Calculated properties

Task: estimate the transition-state theory with Eckart tunneling on PW6B95-D3(BJ)//ωB97X-D3(BJ) result for the gas-phase reaction HF + Si(NH2)3 → H + SiF(NH2)3 (second reactant: a molecular model of a K centre, which is a threefold Si with an unpaired electron; surface modeled: silicon nitride) (remark: not checked against measurements).
Answer: log10 of the high-pressure-limit rate constant (cm³ molecule⁻¹ s⁻¹) at 100 °C -18.5, log10 of the high-pressure-limit rate constant (cm³ molecule⁻¹ s⁻¹) at 200 °C -17.4, log10 of the high-pressure-limit rate constant (cm³ molecule⁻¹ s⁻¹) at 300 °C -16.7 and log10 of the high-pressure-limit rate constant (cm³ molecule⁻¹ s⁻¹) at 400 °C -16.1

Task: estimate the transition-state theory with Eckart tunneling on r²SCAN-D4//ωB97X-D3(BJ) result for the gas-phase oxidative addition Ru(CH2CHCHCH2)(CO)2 + Si2H6 → Ru(CH2CHCHCH2)(SiH3)2(CO)2 (remark: the same calculation in ωB97M-V missed its lab check on rates; overstated, as the saddle lies below the reactants; may be far slower at low pressure).
Answer: log10 of the high-pressure-limit rate constant (cm³ molecule⁻¹ s⁻¹) at 100 °C -12.0, log10 of the high-pressure-limit rate constant (cm³ molecule⁻¹ s⁻¹) at 200 °C -12.7, log10 of the high-pressure-limit rate constant (cm³ molecule⁻¹ s⁻¹) at 300 °C -13.1 and log10 of the high-pressure-limit rate constant (cm³ molecule⁻¹ s⁻¹) at 400 °C -13.4

Q: What does transition-state theory with Eckart tunneling on PBE0-D3(BJ)//ωB97X-D3(BJ) give for the gas-phase ligand exchange Rh(acac)(cod) + SiH2Cl2 → Rh(cod)Cl + SiH2ClOC(CH3)(CHC(CH3)(O)) (acac: acetylacetonate, cod: 1,5-cyclooctadiene) (remark: not checked against measurements)?
A: The log10 of the high-pressure-limit rate constant (cm³ molecule⁻¹ s⁻¹) at 100 °C is -23.2, the log10 of the high-pressure-limit rate constant (cm³ molecule⁻¹ s⁻¹) at 200 °C is -21.6, the log10 of the high-pressure-limit rate constant (cm³ molecule⁻¹ s⁻¹) at 300 °C is -20.6 and the log10 of the high-pressure-limit rate constant (cm³ molecule⁻¹ s⁻¹) at 400 °C is -19.8.

Q: What does transition-state theory with Eckart tunneling on PBE0-D3(BJ)//ωB97X-D3(BJ) give for the protolytic elimination of H$_2$ from SiH(CH$_3$)$_3$ + N$_2$H$_4$ to form Si(CH$_3$)$_3$(NHNH$_2$) in the gas phase (remark: the same calculation in ωB97M-V missed its lab check on rates)?
A: The log10 of the high-pressure-limit rate constant (cm³ molecule⁻¹ s⁻¹) at 100 °C is -35.6, the log10 of the high-pressure-limit rate constant (cm³ molecule⁻¹ s⁻¹) at 200 °C is -31.1, the log10 of the high-pressure-limit rate constant (cm³ molecule⁻¹ s⁻¹) at 300 °C is -28.1 and the log10 of the high-pressure-limit rate constant (cm³ molecule⁻¹ s⁻¹) at 400 °C is -26.0.

Task: estimate the transition-state theory with Eckart tunneling on PW6B95-D3(BJ)//ωB97X-D3(BJ) result for the ligand-exchange pathway from SiH$_2$Cl$_2$ + AlI$_3$ to SiH$_2$ClI + AlClI$_2$ in the gas phase (remark: not checked against measurements).
Answer: log10 of the high-pressure-limit rate constant (cm³ molecule⁻¹ s⁻¹) at 100 °C -20.0, log10 of the high-pressure-limit rate constant (cm³ molecule⁻¹ s⁻¹) at 200 °C -19.0, log10 of the high-pressure-limit rate constant (cm³ molecule⁻¹ s⁻¹) at 300 °C -18.2 and log10 of the high-pressure-limit rate constant (cm³ molecule⁻¹ s⁻¹) at 400 °C -17.7

Q: What does transition-state theory with Eckart tunneling on ωB97M-V//ωB97X-D3(BJ) give for the gas-phase silylation WH2Cp2 + SiH4 → WH(SiH3)Cp2 + H2 (remark: not checked against measurements)?
A: The log10 of the high-pressure-limit rate constant (cm³ molecule⁻¹ s⁻¹) at 100 °C is -43.5, the log10 of the high-pressure-limit rate constant (cm³ molecule⁻¹ s⁻¹) at 200 °C is -37.3, the log10 of the high-pressure-limit rate constant (cm³ molecule⁻¹ s⁻¹) at 300 °C is -33.2 and the log10 of the high-pressure-limit rate constant (cm³ molecule⁻¹ s⁻¹) at 400 °C is -30.2.

Task: estimate the transition-state theory with Eckart tunneling on r²SCAN-D4//ωB97X-D3(BJ) result for the insertion reaction RhCl(PF₃)₂ + SiH₂ → Rh(SiH₂Cl)(PF₃)₂ in the gas phase (remark: the same calculation in ωB97M-V missed its lab check on rates; in ωB97M-V at 300 °C it's limited by collisions, so only an upper bound; overstated, as the saddle lies below the reactants; may be far slower at low pressure).
Answer: log10 of the high-pressure-limit rate constant (cm³ molecule⁻¹ s⁻¹) at 100 °C -9.4, log10 of the high-pressure-limit rate constant (cm³ molecule⁻¹ s⁻¹) at 200 °C -9.3, log10 of the high-pressure-limit rate constant (cm³ molecule⁻¹ s⁻¹) at 300 °C -9.3 and log10 of the high-pressure-limit rate constant (cm³ molecule⁻¹ s⁻¹) at 400 °C -9.2

Q: What does transition-state theory with Eckart tunneling on PW6B95-D3(BJ)//ωB97X-D3(BJ) give for MoCl$_4$ + H$_2$ → MoH$_2$Cl$_4$ (gas phase, oxidative addition) (remark: the same calculation in ωB97M-V missed its lab check on rates; part of the path wasn't followed, so the barrier may be higher; needs a change of spin, so may be far slower; may be far slower at low pressure)?
A: The log₁₀ k$_∞$ at 100 °C (singlet PES, k$_∞$ in cm³ molec⁻¹ s⁻¹) is -41.0, the log₁₀ k$_∞$ at 200 °C (singlet PES, k$_∞$ in cm³ molec⁻¹ s⁻¹) is -34.9, the log₁₀ k$_∞$ at 300 °C (singlet PES, k$_∞$ in cm³ molec⁻¹ s⁻¹) is -30.8 and the log₁₀ k$_∞$ at 400 °C (singlet PES, k$_∞$ in cm³ molec⁻¹ s⁻¹) is -28.0.